{"formula": "Ga2Al3P2Sb3", "sg": "R3m", "xc": "mTASK", "electron effective mass m* [m₀]": 0.30}
{"formula": "Ni2AuIn", "sg": "P4/mmm", "case": "at the lattice parameters of Pd2AuIn", "xc": "r2SCAN", "nearest-neighbor distance averaged over all atoms [Å]": 2.841, "Ni-site bond length averaged over the 12 nearest neighbours [Å]": 2.871}